Simulation summary

rutile (titanium dioxide), W incorporated on the Ti sublattice (W_Ti), charge 0, spin 1, about Cs symmetry, nucleus: W with 6 O at 1.87 to 1.99 Å, part of the defect, 3.61 Å from the atom with the most spin | r2SCAN on HSE06 geometries (remark: transition-metal guests' couplings missed their lab check; the orbital term is left out, and may be large; the isotropic part lacks core polarization; in a test radical the isotropic part was over 25% off the all-electron value) | axial hyperfine parameter b for ¹⁸³W (with A∥ = a + 2b): -10.5 MHz
monoclinic hafnium oxide (P2_1/c), pair made of Sn incorporated on the Hf sublattice and W incorporated on the Hf sublattice (Sn_Hf–W_Hf), charge -2, spin 1, about C1 symmetry, nucleus: W with 7 O at 1.97 to 2.21 Å, part of the defect and with the most spin | r2SCAN on HSE06 geometries (remark: transition-metal guests' couplings missed their lab check; the orbital term is left out, and may be large; the isotropic part lacks core polarization; in a test radical the isotropic part was over 25% off the all-electron value) | axial hyperfine parameter b for ¹⁸³W (with A∥ = a + 2b): -8.40 MHz